Computed values

Crystal & System & Method & Remark & E_bind per atom, free-atom reference (positive = stable) [eV] & Fragmentation energy into adsorbed clusters of 3 and 2 atoms [eV] \\
\hline
Mn_5 cluster on the clean m-HfO₂(-111) surface & lowest-energy isomer identified, without surface reaction & rev-vdW-DF2 & the same calculation in r2SCAN+rVV10 missed its lab check; a cluster changed between flat and heaped in this method; its magnetic state differs between methods & 2.23 & 2.53 \\